DFT results

## product complex of the gas-phase ligand exchange Nb((CH3)3CN)(N(CH3)2)3 + AlH3 → NbH((CH3)3CN)(N(CH3)2)2 + AlH2(N(CH3)2), singlet
ωB97X-D3(BJ) results
entropy relative to the separated reactants at 298 K and 1 bar: -179.7 J/(mol K)
length of the extra nitrogen-aluminum bond connecting the two reaction partners: 1.93 angstrom
Mayer bond index of the additional N–Al bond joining the two reactants: 0.64
net Hirshfeld charge on the first reactant moiety: 0.22 e